DFT results

## Ru(acac)3* → Ru(acac)2* + acac* on Ru(10-11), acac: acetylacetonate
optB88-vdW//rev-vdW-DF2 results
remark: the same calculation in rev-vdW-DF2 missed its lab check; close to its periodic image, so may depend on the cell's size
activation barrier from the adsorbed reactant: 0.43 eV

## the reaction CNH* → CN* + H* on Rh(111)
rev-vdW-DF2 results
remark: this method missed its lab check
activation barrier from the adsorbed reactant: 1.08 eV